| compound | case | functional | remark | relative energy of the transition structure (zero: neutral passivated defect alone + gaseous H2) [eV] | FS energy vs. lone neutral passivated center and H2(g) [eV] |
|---|---|---|---|---|---|
| an O dangling bond (backed by two Al) near the interface of amorphous Al2O3 on monolayer MoS2 | 1.7 Å into the amorphous Al2O3 from interface 1, total charge 0, reaction: O-H + H′2 → O-H′ + HH′ | HSE06+D3(BJ) | one path at one site in one model; an end point may not be fully relaxed; not checked against measurements | 1.11 | -0.04 |